r2SCAN run on Pb5Zr4TiO15 (PZT 80/20) [Cm] finished: bulk modulus = 125 GPa
evGW0 run on SrZrO3 [Pnma] finished: calculated band gap = 6.17 eV
r²SCAN+rVV10 run on Pd2BiSb [P-6m2], (21-30) surface finished: surface energy = 1.00 J/m2
r2SCAN run on LaAu2 [P6/mmm], (10-12) surface finished: surface energy = 0.92 J/m2